SCAN+rVV10 run on WVO4 [Imm2] finished: density of electronic states g(E) within roughly 0.2 eV on either side of the Fermi level = 0.226 states/eV per atom, DOS spin polarization near EF = 32.23 %, largest local spin magnetic moment μ_spin = 1.892 Bohr magnetons
DFT-r2SCAN run on YVOSe₂ [No. 12], P = 5 GPa finished: density of electronic states g(E) within roughly 0.2 eV on either side of the Fermi level = 0.102 states/eV per atom, DOS spin polarization near EF = 81.39 %, largest local spin magnetic moment μ_spin = 1.902 Bohr magnetons
DFT (LDA) run on Al₄Ge [No. 87] finished: density of electronic states g(E) within roughly 0.2 eV on either side of the Fermi level = 0.394 states/eV per atom
DFT (LDA) run on Sn₅C₃Si₂ [No. 8] finished: density of electronic states g(E) within roughly 0.2 eV on either side of the Fermi level = 0.149 states/eV per atom